Crystal & Space group & System & Functional & Remark & Theoretical electronic band gap [eV] & experiment \\
\hline
Bi$_3$S$_4$ & R$\bar{3}$m & 2D sheet, 2-layer & r2SCAN+D3(BJ) & - & 0.00 & - \\
MoHfO$_4$(110) slab & I4$_1$/amd & 5.3 Å thick layer & PBEsol & doubtful: two programs disagree under PBEsol & 0.61 & - \\
AlZn$_2$Ba & R3m & - & HSE06 & - & 0.00 & - \\
Li$_4$S$_3$OH$_4$ & Pm & - & revM06 & - & 5.65 & - \\
AuNaSe$_2$(010) slab & P2$_1$/c & 4.2 Å thick layer & vdW-DF-cx & - & 1.15 & - \\
Ti$_3$N$_4$ & Pnma & - & evGW@r2SCAN & - & 0.87 & Ti3N4 (phase not stated): optical gap = 0.93 eV \\
Bi$_2$SnHg & - & (11$\bar{2}$0)-oriented slab, t$_{film}$ ≈ 9 Å, surface ∥ parent {110}_cubic, outermost Hg → Zn & r2SCAN & - & 0.00 & - \\
Zn$_6$Mg$_2$Se$_3$STe$_4$ & Fmm2 & - & HSE06 & - & 2.13 & - \\
SnRh$_2$Y(10$\bar{1}$0) slab & P6$_3$/mmc & 11.5 Å thick layer & HSE06 & - & 0.00 & - \\
Ga$_2$CoRu(110) slab & Fm$\bar{3}$m & 4.1 Å thick layer & HSE06 & - & 0.00 & - \\
Sc$_4$SiPS$_2$ & - & (100)-oriented slab, ~10 Å thick, outermost Sc replaced by Lu & HSE06 & - & 0.00 & - \\
Al$_2$Ir$_3$Mn(10$\bar{1}$0) slab & P$\bar{3}$m1 & 7.3 Å thick layer & PBEsol & - & 0.00 & - \\
Pb2Sn2SeTe3 & C2/m & (010) surface, 8.9 Å film & HSE06 & - & 1.05 & - \\
Y$_2$MgSe$_3$ & - & (001)-oriented slab, ~9 Å thick, indexed on the ordered crystal's axes & PBEsol & - & 0.00 & - \\
Sn$_2$Ni$_3$Sb$_2$(010) slab & Cm & 8.1 Å thick layer & HSE06 & - & 0.00 & - \\
Bi2CuO4 & I4/mmm & (100) surface, 3.9 Å film & HISS & - & 0.00 & bulk Bi2CuO4 (P4/ncc): band gap = 1.75 eV \\
Bi$_2$S$_3$ & R$\bar{3}$c & - & r2SCAN & - & 1.28 & Bi2S3 (orthorhombic, Pnma): band gap = 1.25 eV \\
CoLaGeN & P4/nmm & - & HSE06 & - & 0.00 & - \\
Hg$_3$SnSe$_4$ & Pmn2$_1$ & - & HSE06 & - & 1.23 & - \\
AlTi(0001) slab & R$\bar{3}$m & 9.1 Å thick layer & LDA & - & 0.00 & bulk AlTi (phase not stated): band gap = 0 eV (metallic, no gap) \\
HgMnTe$_2$ & R$\bar{3}$m & - & LDA & - & 0.00 & - \\
CoScP & Pnma & - & HISS & - & 0.00 & - \\
HfBi$_2$Cu$_2$O$_4$Se$_2$ & I4/mmm & - & SCAN0 & - & 2.15 & - \\
TaGe2 & P6222 & - & WC & - & 0.00 & band gap = 0 eV (C40, a metal, no gap) \\
Na2Li2MgZnTe4 & Cm & - & HSE06 & - & 2.04 & - \\
Ir$_8$Ru & - & (110)-oriented slab, t$_{film}$ ≈ 12 Å, surface ∥ parent {100}_cubic, outermost Ir → Au & HSE06 & - & 0.00 & - \\
Rb2AgAuH6 & I4/mmm & - & HSE06 & - & 3.13 & - \\
In5SbTe9 & P31m & - & HSE06+D3(BJ) & - & 0.00 & - \\
GaSiO$_3$(11$\bar{2}$0) slab & P$\bar{3}$1m & 9.4 Å thick layer & r2SCAN & - & 3.93 & - \\
HgCd$_5$Mg$_4$Te$_{10}$ & C222 & - & HSE06 & - & 1.91 & - \\
CaSrPb$_2$Te$_4$ & P2/m & - & r2SCANh & - & 2.31 & - \\
In$_5$PAs$_4$(100) slab & Imm2 & 8.6 Å thick layer & HSE06 & - & 1.56 & - \\